## In5NP3As (R3m, #160), (11-20)-oriented surface, slab thickness = 8.1 Å
TM results
ionization potential: 5.22 eV

## Ir3Ge7-type molybdenum antimonide
TPSS results
average DOS within approximately ±0.4 eV of the Fermi level: 0.834 states/eV per atom